[DD-r²SCANH] LaSeCl (space group F-43m) (remark: doubtful: the result may have an error that comes from the set-up or the analysis): 50th-percentile optical transition energy = 7.870 eV
[r2SCAN meta-GGA] ordered Ga0.4Al0.6As (space group R3m): CBM effective mass = 0.10 m0
[rev-vdW-DF2] L12 Ag3Mg (space group Pm-3m): DOS near E_F (about ±0.2 eV) = 0.291 states/eV per atom
[GGA-PBEsol] Li2Ga (space group Cmcm), -2% uniaxial strain parallel to [010]: DOS near E_F (about ±0.2 eV) = 0.235 states/eV per atom, strain energy = 0.918 meV atom⁻¹, uniaxial normal stress (compression negative) = -1.049 GPa
[HSE12s] PtAu3 (space group P4/mmm): computed band gap = 0.00 eV
[PET-OMat-S (machine-learned potential)] ordered Cd0.25Zn0.25Hg0.5S0.25Te0.75 (space group Amm2): bulk modulus B_0 = 38 GPa
[r2SCAN meta-GGA] ScPdCu (space group Cmcm): density = 7.306 g/cm^3, average nearest-neighbour interatomic distance = 2.643 Å, a-axis length = 4.262 Å, unit-cell edge length b = 8.961 Å, c lattice constant = 5.117 Å, Pd-site bond length averaged over the 11 nearest neighbours = 2.770 Å
[HSE06 hybrid DFT] Ta2AgAl5 (space group P4/mmm): heat of formation = -0.12 eV/atom
[GGA-PBEsol] CaCu2Ga3 (space group P6/mmm) (remark: without LO-TO splitting): highest Γ-point phonon frequency = 259 cm-1
[r²SCAN+D4] ordered K1.5Li1.5P (space group R-3m) (remark: without LO-TO splitting): highest Γ-point phonon frequency = 567 cm-1
[HSE06 hybrid DFT] MoPd3 (space group Pmmn): heat of formation = -0.08 eV/atom
[optB86b-vdW] Ca3CoO6 (space group C2/m): total magnetic moment per atom = 0.30 μ_B/atom
[PET-MAD-S 1.6 (machine-learned potential)] Ti2Ru3IrAl2 (space group I-4m2): heat of formation = -0.97 eV/atom
[vdW-DF3-opt1] Cs2ZnGeCl6 (space group Fm-3m): CBM effective mass = 0.30 m0
[r2SCAN meta-GGA] TaNb3Pd8 (space group C2/m): computed band gap = 0.00 eV
[rigid-ion Morse (force field)] SnSiO4 (space group Pnc2): softest optical mode frequency at q = 0 (negative if unstable) = 170.9 cm-1
[HSE06 hybrid DFT] Cu2ZnSnSeTe3 (space group Cm), +2% biaxial strain in the (001) plane (remark: doubtful): computed direct band gap = 0.506 eV
[AM05] CePdP (space group P63/mmc): DOS near E_F (about ±0.2 eV) = 2.845 states/eV per atom, electron spin polarization in an energy window around E_F = 75.26 %, maximum site-projected spin moment = 0.746 μB
[r2SCAN meta-GGA] InGaNAs (space group R3m), ε_biax = -1% in the (0001) plane: volume = 18.8 Å3/atom
[DFT-LDA] KSnP (space group R3m): CBM effective mass = 0.29 m0
[r2SCAN meta-GGA] Ca2AuGa3 (space group Cm): density = 6.373 g/cm^3, average nearest-neighbour interatomic distance = 2.769 Å, a-axis length = 10.60 Å, unit-cell edge length b = 4.444 Å, c lattice constant = 7.261 Å, β (conventional cell) = 132.2 °
[r2SCAN meta-GGA] Ag2CO3 (space group P21/m), +0.75% biaxial strain in the (010) plane (remark: without LO-TO splitting): highest Γ-point phonon frequency = 1514 cm-1
[DSH] K2AuCuS2 (space group C2/m): computed direct band gap = 3.555 eV
[GAM] SrPb4Se2S3 (space group Immm) (remark: doubtful): CBM effective mass = 0.42 m0